ωB97M-V/SMD//B3LYP-D4 run on Ge–Si bond oxidation by peracetic acid in water (Ge(GeH3)(SiH3)(OH)–SiH3 cluster model of SiGe), stepwise oxidation mechanism, 3 additional explicit waters, etchant concentration 1 mol/L (remark: this method missed its lab check; ωB97M-V's barriers for Ge and SiGe are far above those from measured etch rates) finished: contribution of the gas-phase electronic energy to Δ‡G at T = 25 °C = 36.9 kJ/mol, continuum solvation component of the Gibbs free energy barrier at 25 °C = -22.6 kJ/mol, zero-point correction to the Gibbs free energy barrier at 25 °C = 7.4 kJ/mol, thermal enthalpy contribution to ΔG‡ at 25 °C = -4.5 kJ/mol, -TΔS term in the Gibbs free energy barrier at 25 °C = 65.9 kJ/mol
ωB97M-V/SMD//B3LYP-D4 run on aqueous reaction of H3PO4 with Si(NHSiH3)2F–NHSiH3 (a molecular model of silicon nitride) to cleave the Si–N linkage, 3 additional explicit H₂O, etchant at 1 mol L⁻¹, associative reaction path (remark: this method missed its lab check; ωB97M-V's Si-N barriers are far below those from measured etch rates) finished: contribution of the gas-phase electronic energy to Δ‡G at T = 25 °C = -106.5 kJ/mol, continuum solvation component of the Gibbs free energy barrier at 25 °C = 83.6 kJ/mol, zero-point correction to the Gibbs free energy barrier at 25 °C = 7.6 kJ/mol, thermal enthalpy contribution to ΔG‡ at 25 °C = -1.2 kJ/mol, -TΔS term in the Gibbs free energy barrier at 25 °C = 58.3 kJ/mol
ωB97M-V/SMD//B3LYP-D4 run on the aqueous cleavage of the W-O bond of WO2(OH)-OWO2OH (a cluster model of WO3) by two HF, 3 further explicit waters, etchant at 1 mol/L, its parts already together, a path on which the metal first binds the new group (remark: this method missed its lab check; rough, as its top isn't a saddle; the metal has fewer neighbors than in many solids, so may react far more easily than its film; the metal may hold too few waters; ωB97M-V's barriers on metals are below measured ones; forms with a further bridge, which can be much lower, were left out) finished: contribution of the gas-phase electronic energy to Δ‡G at T = 25 °C = 3.8 kJ/mol, continuum solvation component of the Gibbs free energy barrier at 25 °C = 42.4 kJ/mol, zero-point correction to the Gibbs free energy barrier at 25 °C = -2.8 kJ/mol, thermal enthalpy contribution to ΔG‡ at 25 °C = -1.3 kJ/mol, -TΔS term in the Gibbs free energy barrier at 25 °C = 4.4 kJ/mol
ωB97M-V/SMD//B3LYP-D4 run on HF2⁻-mediated Ge–Si bond scission in the SiGe model cluster Ge(SiH3)2(OH)-SiH3 in water, 3 additional explicit water molecules, 1 M etchant, direct pathway without adduct formation (remark: this method missed its lab check; a structure keeps a stray imaginary mode; ωB97M-V's barriers for Ge and SiGe are far above those from measured etch rates) finished: contribution of the gas-phase electronic energy to Δ‡G at T = 25 °C = 62.8 kJ/mol, continuum solvation component of the Gibbs free energy barrier at 25 °C = 25.7 kJ/mol, zero-point correction to the Gibbs free energy barrier at 25 °C = 3.4 kJ/mol, thermal enthalpy contribution to ΔG‡ at 25 °C = -0.4 kJ/mol, -TΔS term in the Gibbs free energy barrier at 25 °C = 55.9 kJ/mol
ωB97M-V/SMD//B3LYP-D4 run on hydrolytic B-O cleavage of B(OH)2-OSi(OH)3 (a cluster representing borosilicate glass) by aqueous acid (H3O⁺), no further explicit waters, etchant at 1 mol/L, associative path (remark: this method missed its lab check; with so few waters the separated reactants lie too high, so the etchant seems too reactive) finished: contribution of the gas-phase electronic energy to Δ‡G at T = 25 °C = 100.3 kJ/mol, continuum solvation component of the Gibbs free energy barrier at 25 °C = -24.3 kJ/mol, zero-point correction to the Gibbs free energy barrier at 25 °C = -3.8 kJ/mol, thermal enthalpy contribution to ΔG‡ at 25 °C = -0.5 kJ/mol, -TΔS term in the Gibbs free energy barrier at 25 °C = 4.8 kJ/mol
ωB97M-V/SMD//B3LYP-D4 run on the aqueous cleavage of the Si-O bond of Si(NH2)3-OSiH3 (a cluster model of silicon oxynitride) by water, 3 further explicit waters, in pure water, associative path (remark: this method missed its lab check; probably overstates the barrier, as another protonated group would leave first) finished: contribution of the gas-phase electronic energy to Δ‡G at T = 25 °C = 16.4 kJ/mol, continuum solvation component of the Gibbs free energy barrier at 25 °C = 43.0 kJ/mol, zero-point correction to the Gibbs free energy barrier at 25 °C = 2.9 kJ/mol, thermal enthalpy contribution to ΔG‡ at 25 °C = -8.0 kJ/mol, -TΔS term in the Gibbs free energy barrier at 25 °C = 20.3 kJ/mol
ωB97M-V/SMD//B3LYP-D4 run on aqueous cleavage of the Si-O bond of C8H24O4Si4 (SMILES C[Si]1(C)O[Si](C)(C)O[Si:1](C)(C)[O:2][Si](C)(C)O1, between its mapped atoms) by OH⁻, 3 additional explicit H₂O, etchant at 1 mol L⁻¹, associative reaction path (remark: this method missed its lab check) finished: contribution of the gas-phase electronic energy to Δ‡G at T = 25 °C = -55.0 kJ/mol, continuum solvation component of the Gibbs free energy barrier at 25 °C = 58.5 kJ/mol, zero-point correction to the Gibbs free energy barrier at 25 °C = 17.0 kJ/mol, thermal enthalpy contribution to ΔG‡ at 25 °C = -4.3 kJ/mol, -TΔS term in the Gibbs free energy barrier at 25 °C = 66.8 kJ/mol
ωB97M-V/SMD//B3LYP-D4 run on aqueous reaction of OH⁻ with [B(OH)3-OSiH3]⁻ (a cluster representing borosilicate glass) that breaks the B–O bond, 1 M etchant, +3 explicit H2O, dissociative route (remark: this method missed its lab check; continuum solvation is poor at so high a charge) finished: contribution of the gas-phase electronic energy to Δ‡G at T = 25 °C = 227.3 kJ/mol, continuum solvation component of the Gibbs free energy barrier at 25 °C = -230.7 kJ/mol, zero-point correction to the Gibbs free energy barrier at 25 °C = 9.5 kJ/mol, thermal enthalpy contribution to ΔG‡ at 25 °C = -2.4 kJ/mol, -TΔS term in the Gibbs free energy barrier at 25 °C = 55.2 kJ/mol
ωB97M-V/SMD//B3LYP-D4 run on breaking of the Si-N bond by HF2⁻(aq) in SiN_x modeled as the cluster Si(NH2)2(OH)-N(SiH3)2, 3 additional explicit H₂O, etchant at 1 mol L⁻¹, associative reaction path (remark: this method missed its lab check; probably overstates the barrier, as another protonated group would leave first; ωB97M-V's Si-N barriers are far below those from measured etch rates) finished: contribution of the gas-phase electronic energy to Δ‡G at T = 25 °C = 41.7 kJ/mol, continuum solvation component of the Gibbs free energy barrier at 25 °C = 33.2 kJ/mol, zero-point correction to the Gibbs free energy barrier at 25 °C = -14.3 kJ/mol, thermal enthalpy contribution to ΔG‡ at 25 °C = 0.1 kJ/mol, -TΔS term in the Gibbs free energy barrier at 25 °C = 0.7 kJ/mol
ωB97M-V/SMD//B3LYP-D4 run on GeH(GeH3)2-H + H2O2 reaction (Ge–H oxidation, aqueous, Ge cluster model), etchant conc. 1 M, single-step oxidation, 2 added explicit H₂O (remark: this method missed its lab check; B3LYP-D4 and ωB97M-V disagree, so the saddle may be misplaced; probably too high, as this functional overestimates saddles with a long O-O bond; ωB97M-V's barriers for Ge and SiGe are far above those from measured etch rates) finished: contribution of the gas-phase electronic energy to Δ‡G at T = 25 °C = 123.4 kJ/mol, continuum solvation component of the Gibbs free energy barrier at 25 °C = -2.9 kJ/mol, zero-point correction to the Gibbs free energy barrier at 25 °C = -7.2 kJ/mol, thermal enthalpy contribution to ΔG‡ at 25 °C = 2.8 kJ/mol, -TΔS term in the Gibbs free energy barrier at 25 °C = 43.3 kJ/mol
ωB97M-V/SMD//B3LYP-D4 run on HF-mediated Si–Ge bond scission in the SiGe model cluster SiH3-GeH3 in water, 3 additional explicit H₂O, etchant at 1 mol L⁻¹, associative reaction path (remark: this method missed its lab check; ωB97M-V's barriers for Ge and SiGe are far above those from measured etch rates) finished: contribution of the gas-phase electronic energy to Δ‡G at T = 25 °C = 153.1 kJ/mol, continuum solvation component of the Gibbs free energy barrier at 25 °C = -96.3 kJ/mol, zero-point correction to the Gibbs free energy barrier at 25 °C = -8.0 kJ/mol, thermal enthalpy contribution to ΔG‡ at 25 °C = 4.6 kJ/mol, -TΔS term in the Gibbs free energy barrier at 25 °C = 31.7 kJ/mol
ωB97M-V/SMD//B3LYP-D4 run on aqueous reaction Sn(OH)3-OSi(OH)3 + F⁻ (Sn–O cleavage, Sn silicate cluster model), 1 M etchant, 3 more waters treated explicitly, bond from the metal to the incoming group forms first (remark: this method missed its lab check; the metal has fewer neighbors than in many solids, so may react far more easily than its film; the metal may hold too few waters; ωB97M-V's barriers on metals are below measured ones; forms with a further bridge, which can be much lower, were left out) finished: contribution of the gas-phase electronic energy to Δ‡G at T = 25 °C = -23.1 kJ/mol, continuum solvation component of the Gibbs free energy barrier at 25 °C = 58.7 kJ/mol, zero-point correction to the Gibbs free energy barrier at 25 °C = -1.3 kJ/mol, thermal enthalpy contribution to ΔG‡ at 25 °C = -2.2 kJ/mol, -TΔS term in the Gibbs free energy barrier at 25 °C = 3.6 kJ/mol
ωB97M-V/SMD//B3LYP-D4 run on cleavage of the Ga–O bond by H2O2 (O–O bond retained) in water for the Ga(OH)2(H2O)-OGa(OH)2(H2O) cluster model of Ga2O3, 1 M etchant, 3 more waters treated explicitly, bond from the metal to the incoming group forms first (remark: this method missed its lab check; the metal has fewer neighbors than in many solids, so may react far more easily than its film; the metal may hold too few waters; ωB97M-V's barriers on metals are below measured ones; forms with a further bridge, which can be much lower, were left out) finished: contribution of the gas-phase electronic energy to Δ‡G at T = 25 °C = 24.7 kJ/mol, continuum solvation component of the Gibbs free energy barrier at 25 °C = 7.2 kJ/mol, zero-point correction to the Gibbs free energy barrier at 25 °C = -0.4 kJ/mol, thermal enthalpy contribution to ΔG‡ at 25 °C = -1.9 kJ/mol, -TΔS term in the Gibbs free energy barrier at 25 °C = 4.7 kJ/mol
ωB97M-V/SMD//B3LYP-D4 run on HF-mediated Si–O bond cleavage of Si(OH)3-OH in water, 1 further explicit water, etchant at 1 mol/L, associative path (remark: this method missed its lab check) finished: contribution of the gas-phase electronic energy to Δ‡G at T = 25 °C = 19.5 kJ/mol, continuum solvation component of the Gibbs free energy barrier at 25 °C = 2.9 kJ/mol, zero-point correction to the Gibbs free energy barrier at 25 °C = 10.2 kJ/mol, thermal enthalpy contribution to ΔG‡ at 25 °C = -3.1 kJ/mol, -TΔS term in the Gibbs free energy barrier at 25 °C = 48.3 kJ/mol
ωB97M-V/SMD//B3LYP-D4 run on aqueous cleavage of the Si-N bond of SiCl(OH)2-NHSiH3 (a cluster model of nitride with leftover Cl) by HF with H3O⁺, associative route in 1 M pre-associated etchant with 3 extra explicit solvent waters (remark: this method missed its lab check; ωB97M-V's Si-N barriers are far below those from measured etch rates) finished: contribution of the gas-phase electronic energy to Δ‡G at T = 25 °C = -89.2 kJ/mol, continuum solvation component of the Gibbs free energy barrier at 25 °C = 66.9 kJ/mol, zero-point correction to the Gibbs free energy barrier at 25 °C = 12.5 kJ/mol, thermal enthalpy contribution to ΔG‡ at 25 °C = 0.5 kJ/mol, -TΔS term in the Gibbs free energy barrier at 25 °C = 53.7 kJ/mol
ωB97M-V/SMD//B3LYP-D4 run on Ge(GeH3)2F-H + H2O2 reaction (Ge–H oxidation, aqueous, Ge cluster model), stepwise oxidation mechanism, 3 additional explicit waters, etchant concentration 1 mol/L (remark: this method missed its lab check; probably too high, as this functional overestimates saddles with a long O-O bond; ωB97M-V's barriers for Ge and SiGe are far above those from measured etch rates) finished: contribution of the gas-phase electronic energy to Δ‡G at T = 25 °C = 77.6 kJ/mol, continuum solvation component of the Gibbs free energy barrier at 25 °C = 13.6 kJ/mol, zero-point correction to the Gibbs free energy barrier at 25 °C = -0.2 kJ/mol, thermal enthalpy contribution to ΔG‡ at 25 °C = 0.5 kJ/mol, -TΔS term in the Gibbs free energy barrier at 25 °C = 53.1 kJ/mol